{"compound": "Cd1 Te4 Zn3", "space_group": "P-4m2", "method": "DFT-r2SCAN", "lattice parameter a [angstrom]": 4.390, "lattice parameter c [angstrom]": 12.52}